Compound, System, Method, Remark, Hf-177 isotropic HFCC [MHz], ¹⁷⁷Hf anisotropic hyperfine parameter b (A∥ = a + 2b) [MHz]
m-hafnium oxide, "calcium–tin complex (CaHf–SnHf), charge -1, spin 1/2, about C1 symmetry, nucleus: Hf with 7 O at 2.03 to 2.28 Å, 3.84 Å from the atom with the most spin", HSE06 hybrid DFT, this charge is never the stable one; the isotropic part lacks core polarization, -3.16, 1.76